Calculated properties

| Compound | Theory | Result |
|---|---|---|
| LaPb3(100) [Pm-3m] on IrF3(10-11) [R-3c] | r2SCAN+rVV10 | shortest distance across 2.23 Å |
| Ti2AlN(0001) [P63/mmc] on Cu3TaS4(110) [P-43m] | r2SCAN+rVV10 | shortest distance across 2.34 Å; interface dipole 1.32 eV |
| P63/mmc Ti2AlC(0001) on R-3c NaNO3(11-20) | r2SCAN+rVV10 | shortest distance across 1.96 Å; interface dipole 0.37 eV |
| ZrNi3(0001) [P63/mmc] on CuAlS2(103) [I-42d] | r2SCAN+rVV10 | shortest distance across 2.22 Å; interface dipole -0.85 eV |
| C2/m Ni3Sn4(001) on P42/nmc HfO2(100) | r2SCAN+rVV10 | shortest distance across 2.03 Å; interface dipole 0.96 eV |
| YPt2(110) [Fd-3m] on LaAlO3(10-14) [R-3c] | r2SCAN+rVV10 | shortest distance across 2.14 Å; interface dipole -0.05 eV |
| TaSb2(001) [C2/m] on AlAs(100) [F-43m] | r2SCAN+rVV10 | shortest distance across 2.60 Å; interface dipole -0.73 eV |
| TiSi(110) [Pnma] on GeO2(10-11) [P3121] | r2SCAN+rVV10 | shortest distance across 1.78 Å; interface dipole -0.38 eV |